First-principles data

Task: estimate the harmonic transition-state theory on rev-vdW-DF2 result for Ta(NH2)(HF)F2* → Ta(NH2)F2* + HF* on the N-terminated ε-TaN(10-11) surface (remark: this method missed its lab check on barriers; a reactant or product has no intact minimum).
Answer: log10(k_f/s⁻¹) at 200 °C 11.9, log10(k_f/s⁻¹) at 300 °C 12.2 and log10(k_f/s⁻¹) at 400 °C 12.4

Task: estimate the RPA@PBEsol//r²SCAN+rVV10 result for AlMe3 adsorbed on Si0.5Ge0.5(100)-(2×1), with one H on each dimer atom (non-dissociative adsorption, θ = 0.82 nm⁻²) (remark: not checked against measurements; one random arrangement of the alloy; counts from the monomer, though the vapour can be largely dimers; at best metastable, as a reacted form is lower in r2SCAN+rVV10).
Answer: adsorption energy (negative if bound) -0.42 eV

Q: What does PBE0-D3(BJ) on r²SCAN+rVV10 geometries give for the reaction B-N + HF → B-F + H-N of one molecule with one B-N bond in amorphous SiBCN with 8% H (modelled as Si28B24N54C8H10) (at one 1.43 Å bond picked as typical, with the attacked B bonded to 3 N, and the leaving N to 3 B at angles of 111° and 123° to the bond) (remark: not checked against measurements; the glass is a bond-switching model; this glass's gap and easiest reactions may be those of defects)?
A: The E(pre-reaction complex) − E(empty glass) − E(free molecule) is -0.75 eV.

Task: estimate the PBE0-D3(BJ)//ωB97X-D3(BJ) result for the gas-phase ion-pair formation e⁻ + Zr(NMe2)(OH)2 → Zr(NMe2)(OH)⁺ + OH⁻ + e⁻ (remark: not checked against measurements).
Answer: thermochemical threshold at 0 K 9.62 eV

Task: estimate the r²SCAN+rVV10 result for TiCl4 on fluorinated bixbyite In2O3(111) (10.1 F/nm²) (non-dissociative adsorption, θ = 0.56 nm⁻²) (remark: distant slab atoms move, so it may depend on the cell's size; one of several forms of this termination; at best metastable, as a reacted form is lower in r2SCAN+rVV10; a bond of the surface opens).
Answer: energy cost of deforming the surface to its adsorbed geometry 2.31 eV, adsorbate contribution to the deformation energy 2.00 eV, interaction energy (E_int) of the distorted fragments, adsorbate and surface -6.26 eV, E_c^nl contribution to E_ads -0.55 eV, change in zero-point energy upon adsorption 0.04 eV and highest-frequency harmonic mode of the adsorbate 589 cm⁻¹

Q: What does r²SCAN give for Y-substituted wurtzite GaN (8.33% cation-site substitution) (biaxially strained (+3%) (0001) film, single Ga44Y4N48 SQS, coherent polarization reversal through the layered hexagonal phase) (remark: the same calculation in r2SCAN+rVV10 missed its lab check; real films switch at far lower fields)?
A: The forward-switching intrinsic E_c, from the steepest gradient of the energy–polarization path is 31.3 MV/cm and the intrinsic coercive field for backward switching, from the steepest slope of the energy path is 31.3 MV/cm.

Task: estimate the r²SCAN + a Boltzmann size-effect model result for CaCo2Si2 (I4/mmm) (monocrystalline with (111) top facet, current flow in the plane of that facet and normal to [1-10], zero surface specularity) (remark: not checked against measurements; its bulk resistivity comes from a calculation that missed its lab check).
Answer: 295 K resistivity of a 5 nm-thick film 19.1 μΩ·cm, 295 K resistivity of a 10 nm-thick film 14.1 μΩ·cm and 295 K resistivity of a 20 nm-thick film 11.3 μΩ·cm

Task: estimate the r²SCAN-D4/SMD//B3LYP-D4 with 12 explicit outer waters result for the proton-coupled electron transfer [Mo(OH)3(H2O)3]⁺ + e⁻ + H⁺ → [Mo(OH)2(H2O)4]⁺ in water (remark: the method's mean absolute error on like measurements is 0.30 V).
Answer: standard electrode potential vs SHE -0.22 V